r2SCAN run on LuHS2 (P21/m) finished: formation energy from the elements = -1.5 eV/atom
PBE run on Ti2TaB6 (P6/mmm) finished: formation energy from the elements = -1.0 eV/atom
HSE06+D3 run on CsAgCl3 (I4/mmm, tetragonal) finished: formation energy from the elements = -1.3 eV/atom
PBE run on Th3MnAl3Ge2 (P-62m) finished: formation energy from the elements = -0.5 eV/atom